First-principles data

formula, symmetry, system, method, remark, ΔEf [eV atom⁻¹], experimental value
SrAlGe, P-6m2, -, r²SCAN+SOC, -, -0.6, -
Cs4Bi3Cl3, Cm, -, SCAN, doubtful: it includes the strain energy of another functional's geometry, -1.2, -
monoclinic Sn3Ge4Si2C, "Cm, no. 8", -, LAK, doubtful: it includes the strain energy of another functional's geometry, 0.3, -
tetragonal Au2NaK5O2, "I4/mmm, no. 139", -, r2SCAN, doubtful: it includes the strain energy of another functional's geometry, -0.9, -
rhombohedral HgCdSSe, "R3m, no. 160", -, PET-OMat-S (machine-learned potential), -, -0.4, -
vacancy-ordered double perovskite cesium tellurium bromide, -, -, PBEsol, -, -1.4, -
trigonal ZnMg2O3, "P-3m1, no. 164", -, PBE+D3, doubtful: it includes the strain energy of another functional's geometry, -2.2, -
zircon-type calcium chromate, -, -, r2SCAN, -, -2.5, "formation enthalpy -1379 kJ/mol, or -2.382 eV/atom (298.15 K)"
BiSbSeTe2, -, sheet, PBEsol, -, -0.2, -
MoSTe, -, isolated sheet, r2SCAN, doubtful: it includes the strain energy of another functional's geometry, -0.6, -
HfTaSe4, P2/m, -, r²SCAN+rVV10, doubtful: it includes the strain energy of another functional's geometry, -1.2, -
orthorhombic Al2Ni, "Immm, no. 71", -, PBE, -, -0.4, -